First-principles data

Calculations on In replacing Ga paired with a missing N atom in GaN (charge +2, spin 1/2, about Cs symmetry, nucleus: Ga with 4 N at 1.92 to 2.01 Å, 5.19 Å from the atom with the most spin) with DD-PBE0 on HSE06 geometries (remark: rough, as it's sensitive to the k-mesh; the isotropic part lacks core polarization) yield a ⁶⁹Ga isotropic hyperfine coupling of 19.1 MHz and a Ga-69 dipolar hyperfine constant A_dip (A∥ = A_iso + 2A_dip) of 1.61 MHz. Calculations on Te on As's site next to a vacancy of Ga in zinc-blende GaAs (space group F-43m) (charge -1, spin 1/2, about Cs symmetry, nucleus: Ga with 4 As at 2.45 to 2.48 Å, 2.45 Å from the atom with the most spin, mean of 2 alike) with DD-PBE0 on HSE06 geometries (remark: sensitive to the k-mesh; the isotropic part lacks core polarization) yield a ⁶⁹Ga isotropic hyperfine coupling of -23.4 MHz and a Ga-69 dipolar hyperfine constant A_dip (A∥ = A_iso + 2A_dip) of 5.38 MHz. Calculations on Ru replacing Ga in GaP (charge -1, spin 1, about C3v symmetry, nucleus: Ga with 4 P at 2.37 to 2.38 Å, 3.84 Å from the atom with the most spin, mean of 3 alike) with DD-PBE0 on HSE06 geometries (remark: the ground state is unsure; the isotropic part lacks core polarization) yield a ⁶⁹Ga isotropic hyperfine coupling of 63.7 MHz and a Ga-69 dipolar hyperfine constant A_dip (A∥ = A_iso + 2A_dip) of 2.15 MHz. Calculations on Mg replacing Ga paired with Si replacing Ga in monoclinic Ga2O3 (charge +1, spin 1/2, on the Ga site with 4 O at a mean 1.84 Å and the Ga site with 6 O at a mean 2.00 Å, about C1 symmetry, nucleus: Ga with 4 O at 1.83 to 1.87 Å, 4.36 Å from the atom with the most spin) with r2SCAN on HSE06 geometries (remark: the isotropic part lacks core polarization; in a test radical the isotropic part was over 25% off the all-electron value) yield a ⁶⁹Ga isotropic hyperfine coupling of -10.8 MHz and a Ga-69 dipolar hyperfine constant A_dip (A∥ = A_iso + 2A_dip) of 1.45 MHz.